Simulation summary

Within RPBE, NH₂ on clean W(110) (coverage 0.88 per nm², reacted: split into NH (on W) and H (on W), 1 N-H bond opened) (remark: the same calculation in r2SCAN+rVV10 missed its lab check; other products may be lower) is found to have a reactive adsorption energy from the gas (negative if exothermic) of -4.20 eV. Within HSE06 on r2SCAN geometries, an In atom (bonded to 6 O at 2.08 to 2.39 Å) in amorphous multicomponent oxide with In, Ga and Zn cations in a mole ratio of 10:1:1 (defect-free quenched configuration #4) (remark: such values missed their lab check, which had only other elements; a learned potential made the glass) is found to have a quadrupole coupling C_Q of ¹¹⁵In of 292 MHz. The reaction ZrBr3* + F* → Zr vacancy + ZrFBr3(g) at a top Zr atom (originally bonded to 6 F) on (100) surface of β-ZrF₄ (1.54 nm² surface cell) was studied in HSE06-D3(BJ)//r2SCAN+rVV10 (remark: not checked against measurements; a state may be metastable), where its desorption energy of the etch product equals 2.59 eV. Within rev-vdW-DF2 on r2SCAN+rVV10 geometries, one Br atom on free-standing monolayer h-BN with a four-atom hole (one N and its three neighbours) whose 6 rim atoms are replaced by O (activated complex for permeation) is found to have a net spin moment of 1 μB. Within r2SCAN+rVV10, Pca2₁ HfO₂ with 12.5% Gd on cation sites, compensated by vacancies on 3.12% of O sites (cell relaxed to zero stress, single Hf₂₈Gd₄O₆₂ SQS, all units switched together via the tetragonal structure) is found to have a mean travel of the anions relative to the cations of 0.407 Å and an effective charge of an anion over its travel of -1.99 e. The reaction Ru(PhEt)(Et-chd) → C16H21Ru* + H* (by C-H scission; Ru(PhEt)(Et-chd) = (1-ethyl-1,4-cyclohexadiene)(ethylbenzene)ruthenium) on Cu2O(100) with 5.6 bridging OH per nm² (a model of copper's native oxide) (1.43 nm² cell, gas at 10 Pa) was studied in transition-state theory on HSE06-D3(BJ)//r2SCAN+rVV10 (remark: r2SCAN+rVV10 missed its lab check on sticking probabilities; a lower path may exist; crowded by its periodic images; with estimated vibrations), where its log10 of the rate constant of the reaction from the adsorbed state in s⁻¹ (250 °C) equals -3.9. Cl in place of an interfacial Al atom in the Al₃Sc(111)/Ru(0001) coincidence cell (area per solute 0.87 nm², surface cell ratio 3:13, relative rotation 16.1°, residual Ru strain 2.7% / 2.7%) was studied in r2SCAN (remark: this method missed its lab check; an idealized interface, with no sites tried inside the Ru; the two sides sheared, so it depends on the coverage; the conductor would break within itself first), where its Rice-Wang change in the work of separation per solute atom (negative if embrittling) (solute on the Al3Sc fracture surface) equals -2.27 eV and its change in the work of separation per area (solute on the Al3Sc fracture surface) equals -0.42 J/m². Te on Si's site in diamond cubic Si [Fd-3m] (charge +2, no free-carrier scattering, 1e20 defects/cm³) was studied in r2SCAN + T-matrix and Boltzmann transport (remark: this method missed its lab check on dopants that give free carriers), where its mean phonon-defect scattering rate from the force-constant change alone (1 THz) equals 0.016 ns⁻¹, its mean phonon-defect scattering rate from the force-constant change alone (1.5 THz) equals 0.096 ns⁻¹, its mean phonon-defect scattering rate from the force-constant change alone (2 THz) equals 0.37 ns⁻¹, its mean phonon-defect scattering rate from the force-constant change alone (3 THz) equals 4.0 ns⁻¹, its mean phonon-defect scattering rate from the force-constant change alone (4 THz) equals 36 ns⁻¹ and its mean phonon-defect scattering rate from the force-constant change alone (6 THz) equals 22 ns⁻¹. The etch reaction MgCl2(s) + 2 H(Me2amd)(g) → Mg(Me2amd)2(g) + 2 HCl(g) (Me2amd = N,N'-dimethylacetamidinate) of crystalline MgCl₂ [R-3m] was studied in rev-vdW-DF2//r2SCAN+rVV10 (remark: only r2SCAN+rVV10 has a lab check's verdict), where its overall reaction energy per atom removed equals 2.97 eV. Within LAK on r2SCAN geometries, a Ga atom (bonded to 5 O; to 4 O without the defect; 2.57 Å from the defect) at interstitial H (charge -1; as H on metal; nearest metals Ga at 1.6 Å, Ga at 2.5 Å, Ga at 2.6 Å, Ga at 2.8 Å and Ga at 3.7 Å) in a-Ga₂O₃ (remark: such values missed their lab check; a learned potential made the glass; usually not the lowest form at this charge; includes a lasting rearrangement of the glass) is found to have a quadrupole coupling C_Q of ⁷¹Ga of 13.0 MHz. Within PBE0-D3(BJ), gaseous NH2CH2CH2NH2 is found to have a N-H distance of 1.01 Å, a shortest C-N distance of 1.450 Å, a longest C-N distance of 1.46 Å, a shortest C-H distance of 1.090 Å, a longest C-H distance of 1.10 Å and a C-C distance of 1.51 Å. Within r2SCAN, a Zn atom (bonded to 5 O; 3.04 Å from the defect) at an O vacancy holding one H (charge +1; as H on metal; the missing O was bonded to 2 In and 1 Zn; nearest metals In at 2.1 Å, In at 2.1 Å, Zn at 2.3 Å, Ga at 2.9 Å and Zn at 3.1 Å) in a-InGaZnO₄ (remark: such values missed their lab check; a learned potential made the glass; the structure isn't a minimum in HSE06) is found to have a quadrupole coupling C_Q of ⁶⁷Zn of 21.8 MHz and a field-gradient asymmetry η of 0.18. gaseous MoEtCl (name: chloro(ethyl)molybdenum) was studied in ωB97M-V//ωB97X-D3(BJ), where its ground-state spin multiplicity equals 5. The reaction O-H* + AlMe2(OiPr) → O-AlMe(OiPr)* + CH4 (first ligand exchange) on amorphous SiO₂ with an areal OH density of 4.1 groups/nm² (1.45 nm² surface cell) was studied in ωB97M-V//r2SCAN+rVV10 (remark: not checked against measurements; one patch of a glass that a learned potential made; the reference surface relaxed to a lower form), where its adsorption energy before reaction (negative if bound) equals -1.75 eV, its reaction energy (from the separated reactants to the separated products) equals -3.08 eV and its reaction energy (from the separated reactants to the adsorbed products, before desorption) equals -2.35 eV. Within HSE06 on r2SCAN+rVV10 geometries, 2H-MoSe2 (P63/mmc) with As on 6.25% of the Se sites (2.0×10²¹ cm⁻³) (bulk layered crystal, periodic array of neutral dopants, at the undoped r2SCAN+rVV10 lattice, no spin-orbit coupling) (remark: not checked against measurements) is found to have an energy of the conduction valley at 0.25 of the way from K to H relative to the band edge (undoped host) of 0.171 eV, a change on doping in the energy of the conduction valley at 0.25 of the way from K to H relative to the band edge of -0.004 eV, a depth of the valence valley at K below the valence band edge (undoped host) of 0.274 eV and a change on doping in the depth of the valence valley at K below the valence band edge of 0.253 eV. Within HISS + one-dimensional multiphonon theory with HSE06 coupling, Cr on Si's site in 4H-SiC [P63mc] (on the quasi-cubic site of Si, net spin 3 μB at charge -1 and 4 μB at charge -2) (remark: such values missed their lab check badly, and real capture can be far faster) is found to have a direct multiphonon capture cross-section at 300 K (electron capture at charge -1) of 2.6e-17 cm². the aqueous cleavage of the Hf-O bond of Hf(OH)3-OY(OH)2(H2O) (a cluster model of doped or mixed HfO2) by OH⁻ (3 further explicit waters, etchant at 1 mol/L, hydrolysis) was studied in LC-ωPBE-D3(BJ)/SMD//B3LYP-D4 (remark: this method missed its lab check; the metal has fewer neighbors than in many solids, so may react far more easily than its film; the metal may hold too few waters; ωB97M-V's barriers on metals are below measured ones; forms with a further bridge, which can be much lower, were left out), where its Gibbs energy barrier at 25 °C (largest rise from the reactants or any minimum reached first) equals 62.8 kJ/mol and its log10 of the Eyring rate per bond in s⁻¹ (25 °C, 1 mol/L of etchant) equals 1.8. F on O's site in amorphous In-Zn oxide (In:Zn = 1:2) (at an O site originally bonded to Zn at 1.99 Å, In at 2.17 Å, In at 2.19 Å, In at 2.35 Å, Fermi level at the conduction band minimum, against ½F2 and ½O2) was studied in r2SCAN (remark: a learned potential made the glass; not checked against measurements; one site in one model), where its formation energy (charge +1) equals -1.63 eV. Cu(100) with Ir in a quarter of its top layer was studied in RPBE (remark: the added element's arrangement is assumed), where its work function equals 4.75 eV. SiI₂CH₂CHCH₂(ads) → CH₂CHCH₂(ads) + SiI₂(ads) on mixed-terminated (Co/Si) CoSi(100) was studied in harmonic transition-state theory on r2SCAN+rVV10//rev-vdW-DF2 (remark: the same calculation in rev-vdW-DF2 missed its lab check on barriers; close to its periodic image, so may depend on the cell's size; the slab's lower magnetic state isn't used), where its log10 of the backward rate constant in s⁻¹ (300 °C, per site at unit coverages) equals 2.4. tetragonal (P42/nmc) Hf0.5Zr0.5O2 with Ga on 6.25% of the cation sites and compensating vacancies on 1.56% of the O sites (clamped to the polar phase's (111) plane at 0% biaxial strain, in its own lowest orientation, one quasi-random Hf15Zr15Ga2O63 cell) was studied in r2SCAN (remark: not checked against measurements; the tetragonal cell is distorted, and is tetragonal only on average), where its mean optical permittivity equals 4.82. Within r2SCAN ΔSCF on r2SCAN+rVV10 geometries, a surface Si atom (bonded to 2 Si and 4 Ti, and to Si of the adsorbate; 0.1 Å below the adsorbate-free surface's top heavy atom) beside intact adsorbed SiF4 on TiSi₂(001) (Strukturbericht C54, clean surface) (surface concentration Γ = 0.64 nm⁻²) (remark: its lab check passed, but had no case like this; the thin slab distorts; the surface is metastable, as it has a lower form; a bond of the surface opens) is found to have a core-level Si 2p3/2 binding energy (from the Fermi level, calibrated to one measured line) of 99.11 eV, a core-level Si 2p3/2 binding-energy shift (relative to the substrate's own line) of 0.13 eV, an initial-state part of the Si 2p3/2 shift (relative to the substrate's own line) of 0.15 eV and a final-state (screening) part of the Si 2p3/2 shift (relative to the substrate's own line) of -0.02 eV. V_O in amorphous In-Ga-Zn-O (In:Ga:Zn = 1:3:2 at. ratio) (number of atoms: 168, sample index: 8) was studied in HISS + transition-state theory with r2SCAN prefactors (remark: a learned potential made the glass; not checked against measurements), where its log10 of the defect's diffusivity in cm²/s (charge +2, at 100 °C) equals -23.9, its log10 of the defect's diffusivity in cm²/s (charge +2, at 200 °C) equals -19.0, its log10 of the defect's diffusivity in cm²/s (charge +2, at 300 °C) equals -15.8 and its log10 of the defect's diffusivity in cm²/s (charge +2, at 400 °C) equals -13.6. The reaction N-H* + N-HfCl3* → (N)2HfCl2* + HCl (later ligand exchange; following N-H* + HfCl4 → N-HfCl3* + HCl; the grafted Hf is bonded to one N and three NH2 of the surface) on NH₂/NH-terminated β-Si₃N₄(0001) (6.0 NH₂ nm⁻², 6.0 NH nm⁻²) (1.50 nm² surface cell) was studied in HSE06-D3(BJ)//r2SCAN+rVV10 (remark: not checked against measurements), where its reaction energy (to the separated products) equals 1.57 eV, its reaction energy (to the adsorbed products, before desorption) equals 1.14 eV and its desorption energy of the gaseous product equals 0.43 eV.